Calculations on an O atom (of a hydroxyl; neighbours In at 2.21 Å (which has 6 O), In at 2.22 Å (5 O), In at 2.55 Å (4 O); H at 0.969 Å; 0.97 Å from the defect) at interstitial H (charge -1; as a hydroxyl; nearest metals In at 2.6 Å, Ga at 2.6 Å, In at 2.6 Å, In at 2.6 Å and Ga at 2.9 Å) in amorphous In-Ga-Zn oxide (In:Ga:Zn = 3:2:1) with r2SCAN (remark: such values missed their lab check; a learned potential made the glass; it may ionize in a larger cell; metals trap two of the electrons, and in HSE06 such forms are almost never as stable as charge +1) yield a NQCC C_Q for ¹⁷O of -6.66 MHz and a η (EFG) of 0.15.
With ωB97X-D3(BJ), we obtain for an intermediate of the gas-phase protolysis Mo(CH2CHCH2)4 + HI → Mo(CH2CHCH2)3I + CH3CHCH2 (singlet, whose only reacting bonds are the old Mo-C and the new H-C) an entropy relative to the separated reactants at 298 K and 1 bar of -125.9 J/(mol K), a d(Mo–H) of the additional bond between the reactants of 2.11 Å, a Mayer bond order of the extra molybdenum–hydrogen bond connecting the two reactant fragments of 0.18 and a q<sub>Hirshfeld</sub> (first reactant fragment) of 0.62 e.
Calculations on the 10 non-hydroxyl O atoms (those within 4 Å of the defect) at interstitial H (charge -1; as a hydroxyl; nearest metals Ga at 2.5 Å, Ga at 2.7 Å, In at 2.7 Å, In at 2.7 Å and Zn at 2.8 Å) in amorphous InGaZnO_x (In/Ga/Zn molar ratio 1/4/1) with r2SCAN (remark: not checked against measurements; a learned potential made the glass; metals trap two of the electrons, and in HSE06 such forms are almost never as stable as charge +1; includes a lasting rearrangement of the glass; without the cell's charged background, about 0.2 eV higher per unit of positive charge) yield an average initial-state O 1s core-level binding energy shift relative to the same atoms in the defect-free structure of -0.15 eV.
With harmonic transition-state theory on rev-vdW-DF2, we obtain for the elementary step cyclo[C(CH<sub>2</sub>)CHCCHCH]* → cyclo[C(CH<sub>2</sub>)CCCHCH]* + H* on D0₂₃-type ZrAl<sub>3</sub>(110) with Al termination (remark: this method missed its lab check on barriers) a decadic logarithm of the forward rate coefficient in s⁻¹ at 200 °C of 5.6, a decadic logarithm of the forward rate coefficient in s⁻¹ at 300 °C of 6.9, a decadic logarithm of the forward rate coefficient in s⁻¹ at 400 °C of 7.8 and a log10(k<sub>rev</sub>/s⁻¹) at 300 °C, per site at unit coverages of 4.9.